First-principles data

PBE predicts that the (110) face of B2 FeCo [#221] (thickness t = 11.9 Å) has a density of states within about 0.2 eV of the Fermi level of 0.585 states/eV per atom, a spin polarisation near the Fermi level of -50.20 % and a largest spin moment on one atom of 2.919 μB.
LDA gives the (110) face of NiRu [#123] (thickness t = 5.4 Å) a density of states within about 0.2 eV of the Fermi level of 1.651 states/eV per atom.
PBE+D3(BJ) gives the (100) face of Sn2AuCu2Ag [#107] (thickness t = 8.2 Å) (remark: doubtful) a density of states within about 0.2 eV of the Fermi level of 0.401 states/eV per atom.
PBE gives ReMoS3Se [#6] a density of states within about 0.2 eV of the Fermi level of 0.459 states/eV per atom.
PBE gives SnCuNi2 [#40] a density of states within about 0.2 eV of the Fermi level of 0.579 states/eV per atom.
PBEsol predicts that the (11-20) face of CuNiCo [#156] (thickness t = 4.9 Å) has a density of states within about 0.2 eV of the Fermi level of 1.161 states/eV per atom, a spin polarisation near the Fermi level of -70.00 % and a largest spin moment on one atom of 1.851 μB.
rev-vdW-DF2 predicts that a 2D sheet of MoTiTe4 [#12] (1-layer) has a density of states within about 0.2 eV of the Fermi level of 0.687 states/eV per atom.
PBE predicts that Ti2Sn [P63/mmc] (remark: doubtful) has a density of states within about 0.2 eV of the Fermi level of 0.547 states/eV per atom.
PBE predicts that the (100) surface of MnP-type NiSi [Pnma] (12.8 Å film) has a density of states within about 0.2 eV of the Fermi level of 0.465 states/eV per atom.
WC predicts that the (100) face of white tin (Sn) (thickness t = 8.7 Å) has a density of states within about 0.2 eV of the Fermi level of 0.539 states/eV per atom.
optB86b-vdW gives a 2D sheet of MoSnS4 [#8] (2-layer stack) a density of states within about 0.2 eV of the Fermi level of 0.342 states/eV per atom.
PBEsol predicts that the (001) face of CsSeO4 [#141] (thickness t = 7.3 Å) has a density of states within about 0.2 eV of the Fermi level of 1.348 states/eV per atom.
r2SCAN predicts that the (100) face of D022 Al3V (thickness t = 3.7 Å) has a density of states within about 0.2 eV of the Fermi level of 0.599 states/eV per atom, a spin polarisation near the Fermi level of -4.69 % and a largest spin moment on one atom of 1.810 μB.
PBEsol predicts that the (11-20) face of anti-CdI2-type CTa2 (thickness t = 6.2 Å) has a density of states within about 0.2 eV of the Fermi level of 0.959 states/eV per atom.
rev-vdW-DF2 predicts that the (11-20) surface of TaSiC2 [R3m] (8.0 Å film) has a density of states within about 0.2 eV of the Fermi level of 0.240 states/eV per atom.
revPBE predicts that the (110) face of SnAgLi2 [#225] (thickness t = 4.5 Å) (remark: doubtful) has a density of states within about 0.2 eV of the Fermi level of 0.414 states/eV per atom.